Calculated properties

In experiments on Al2MgO4 (Fd-3m), the Debye temperature is 862 K (300 K, from elastic constants, derived from measured elastic moduli at T). In experiments on Al2MgO4 (spinel, Fd-3m), the longitudinal speed of sound is 9.714 km/s (single crystal, 298 K, Hill average from single-crystal elastic constants, ultrasonic pulse) and the transverse speed of sound is 5.65 km/s (isotropic polycrystalline average). According to DFT-r2SCAN, Al<sub>2</sub>MgO<sub>4</sub> (R3m) has a Pugh ratio (K/G) of 1.81, a speed of longitudinal sound waves of 9.83 km s⁻¹, a transverse acoustic velocity of 5.54 km s⁻¹, an average speed of sound of 6.16 km s⁻¹, a characteristic Debye temperature Θ of 869 K and a minimum lattice contribution to the thermal conductivity of 2.6 W/m-K.
At the DFT-r2SCAN level, IrMnNi<sub>2</sub> (I-4m2) (remark: metallic, and in good metals electrons carry most of the heat) shows a Pugh ratio (K/G) of 1.98, a speed of longitudinal sound waves of 5.35 km s⁻¹, a transverse acoustic velocity of 2.94 km s⁻¹, an average speed of sound of 3.28 km s⁻¹, a characteristic Debye temperature Θ of 425 K and a minimum lattice contribution to the thermal conductivity of 1.2 W/m-K.
According to DFT-r2SCAN, Co<sub>8</sub>GeMn<sub>4</sub>Si<sub>3</sub> (R-3m) (remark: metallic, and in good metals electrons carry most of the heat) has a Pugh ratio (K/G) of 1.87, a speed of longitudinal sound waves of 7.04 km s⁻¹, a transverse acoustic velocity of 3.93 km s⁻¹, an average speed of sound of 4.38 km s⁻¹, a characteristic Debye temperature Θ of 585 K and a minimum lattice contribution to the thermal conductivity of 1.7 W/m-K.
At the DFT-r2SCAN level, LaMnNi<sub>2</sub> (R-3m) (remark: metallic, and in good metals electrons carry most of the heat) shows a Pugh ratio (K/G) of 2.51, a speed of longitudinal sound waves of 4.24 km s⁻¹, a transverse acoustic velocity of 2.16 km s⁻¹, an average speed of sound of 2.42 km s⁻¹, a characteristic Debye temperature Θ of 273 K and a minimum lattice contribution to the thermal conductivity of 0.68 W/m-K.
At the r2SCAN+rVV10 level, IrNi<sub>2</sub>Te<sub>6</sub> (P-31m) (remark: metallic, and in good metals electrons carry most of the heat) shows a Pugh ratio (K/G) of 2.06, a speed of longitudinal sound waves of 3.21 km s⁻¹, a transverse acoustic velocity of 1.74 km s⁻¹, an average speed of sound of 1.94 km s⁻¹, a characteristic Debye temperature Θ of 202 K and a minimum lattice contribution to the thermal conductivity of 0.45 W/m-K.
At the DFT-r2SCAN level, Au<sub>11</sub>Sr<sub>3</sub> (Immm) (remark: metallic, and in good metals electrons carry most of the heat) shows a Pugh ratio (K/G) of 4.13, a speed of longitudinal sound waves of 2.97 km s⁻¹, a transverse acoustic velocity of 1.27 km s⁻¹, an average speed of sound of 1.44 km s⁻¹, a characteristic Debye temperature Θ of 152 K and a minimum lattice contribution to the thermal conductivity of 0.39 W/m-K.
According to DFT-r2SCAN, B<sub>2</sub>In<sub>3</sub>Rh<sub>6</sub>Sn<sub>2</sub> (P-62m) (remark: metallic, and in good metals electrons carry most of the heat) has a Pugh ratio (K/G) of 2.22, a speed of longitudinal sound waves of 5.15 km s⁻¹, a transverse acoustic velocity of 2.73 km s⁻¹, an average speed of sound of 3.05 km s⁻¹, a characteristic Debye temperature Θ of 360 K and a minimum lattice contribution to the thermal conductivity of 0.93 W/m-K.
At the DFT-r2SCAN level, OTi<sub>2</sub>Zn (Cmcm) (remark: metallic, and in good metals electrons carry most of the heat) shows a Pugh ratio (K/G) of 1.85, a speed of longitudinal sound waves of 6.81 km s⁻¹, a transverse acoustic velocity of 3.82 km s⁻¹, an average speed of sound of 4.25 km s⁻¹, a characteristic Debye temperature Θ of 545 K and a minimum lattice contribution to the thermal conductivity of 1.5 W/m-K.